Computed values

r2SCAN+rVV10 predicts that C6H22CuN4O8 in P-1 has a formation energy of -0.64 eV/atom.